Computed values

Q: What does r2SCAN meta-GGA give for Be on Si(110)?
A: The specific interface energy γi is 1.62 J m⁻².

Q: What does r2SCAN meta-GGA give for the manganese vanadium nitride MnV3N4 in Pm-3m, cubic?
A: The theoretical band gap is 0.0 eV.

Task: estimate the r2SCAN+rVV10 with HSE06 band edges result for AgInSe2(110) on cubic CdS(110).
Answer: VBO (AgInSe2 − CdS) 0.959 eV and CBO (AgInSe2 − CdS) -0.268 eV

Task: estimate the r2SCAN+rVV10 with HSE06 band edges result for tetragonal GeO2(100) covered by Al(100) (remark: this method failed a lab check: a barrier's change between two metals on one substrate).
Answer: n-SBH -0.118 eV and p-SBH 3.87 eV

Q: What does HSE06 hybrid DFT give for the aluminum tungsten oxide Al5WO9 in P-3, trigonal?
A: The theoretical lowest direct bandgap is 1.14 eV.

Q: What does r2SCAN+rVV10 give for YMg(110)/cubic ZnS(110) (remark: this method failed a lab check: work of separation)?
A: The interfacial work of separation is 2.02 J m⁻².

Q: What does r2SCAN+rVV10 give for Al2Si8C9O in Pmc2_1, orthorhombic?
A: The total magnetic moment per atom is 0.0 μ_B/atom.

Q: What does r2SCAN+U give for KNaFeAlO4 in P41?
A: The cell volume per atom is 14 A^3/atom.